[r2SCAN+rVV10] Si(111), with one H on each top Si atom, etch step (*Si)SiH(OH)2 + HCl(g) → *SiH + SiHCl(OH)2(g) (HCl breaking the last Si-Si back bond), 1.15 nm² cell: transition-state shift in the cell's outward dipole moment, referenced to the surface before the step = -0.38 e Å, net charge on the reacting Cl atom at the transition state from Hirshfeld population analysis = -0.20 e, net charge on the reacting H atom at the transition state from Hirshfeld population analysis = -0.02 e, outward dipole difference per cell, μ_final − μ_initial, between the surfaces after and before the step, with any gaseous product desorbed = -0.11 e Å